DFT results

1. Sr2CoH6I (R-3m): r²SCAN+rVV10 theoretical density 4.04 g/cm³, energy relative to the most stable decomposition products -89 meV per atom, cohesive energy of the solid 3.21 eV/atom
2. NaSn5 (P-421m): r2SCAN meta-GGA theoretical density 5.68 g/cm³, energy relative to the most stable decomposition products 20 meV per atom, cohesive energy of the solid 2.97 eV/atom, density of states at the Fermi energy 0.16 per eV per atom
3. BeSn2F6 (C2): r²SCAN+rVV10 theoretical energy gap 4.05 eV
4. KSi2N3 (C2/c): a calculation of effective masses (r²SCAN on HSE06's structure, without spin-orbit coupling) lowest hole effective mass in any crystal direction 0.59 m_0, largest principal effective mass of holes 9.30 m_0, VB1–VB2 splitting at the VBM 0.15 eV, minimum CB to CB+1 separation ΔE_min around the CBM 0.05 eV, minimum splitting between the top two valence bands near the VBM 0.00 eV
5. CsTaF6 (Cmmm): r2SCAN meta-GGA theoretical energy gap 7.14 eV
6. NbCoP2 (P63/mmc): r2SCAN meta-GGA 300 K resistivity of 8-nm-wide square nanowires calculated with the r²SCAN functional 23.9 micro-ohm cm
7. TeSeO4 (P21): r²SCAN+rVV10 lowest zone-centre optical mode frequency 38 cm⁻¹, highest zone-centre vibrational frequency including the LO shift 907 cm⁻¹, lowest principal static relative permittivity 20.91
8. Pb2SBr2 (R-3m): r²SCAN+rVV10 magnetic moment per atom 0.00 μB per atom